DFT results

With r2SCAN meta-GGA, we obtain for Ca2ZnWO6 (010) (P2_1/c) an ionization potential of 6.62 eV.
Calculations on FeCo5Ga4 (R-3m) with r2SCAN meta-GGA yield a largest atomic moment of 3.03 μB, a magnetisation of 0.00 T, a size of the spin polarisation at Fermi level of 0.00 % and a lead of parallel spins over the best other order of -5 meV per magnetic atom.
With r2SCAN meta-GGA, we obtain for K4Au7Ge2 (01-15) (R-3m) a work function of 3.10 eV.
Calculations on Er2MgS4 (Fd-3m) with r²SCAN+rVV10 (remark: 4f levels left out) yield a theoretical band gap of 2.26 eV. As measured, Er2MgS4 (monoclinic) has a band gap of 2.38 eV (single crystal).
Calculations on La3PtGe3 (001) (Imm2) with r2SCAN meta-GGA yield an adsorption energy of whole CH4 in r2SCAN of -0.14 eV.
Calculations on langasite-type La3Ga5HfO14 with r²SCAN+U, at the ground state's structure yield an estimated depth of Ce³⁺'s 5d level below the conduction band of 0.00 eV.
With r²SCAN+rVV10, we obtain for TaGeAs (P4/nmm) a volume of 16.8 Å³/atom.
With r²SCAN0, we obtain for NaCa7(O2)8 (P1) a theoretical band gap of 2.82 eV.
With r²SCAN+rVV10, we obtain for HfZr4O (C2/c) a shear modulus of 62 GPa and a Young's modulus of 159 GPa.
With r2SCAN meta-GGA, we obtain for fluorite-type niobium dihydride (Fm-3m) a density of 6.71 g/cm³, an energy above competing phases of -31 meV/atom, a cohesive energy of 3.97 eV/atom and a states at Fermi level of 0.31 per eV per atom. In the lab, NbH2 (Fm-3m) shows a cohesive energy of 4.13 eV per atom.
Calculations on LiCa24Mg7O32 (Fmmm) with r²SCAN0 yield a magnetic moment of 0.00 μB/atom.
Calculations on Ag3SbO4 (110) (P-43n) with r2SCAN meta-GGA yield an ionization potential of 5.60 eV.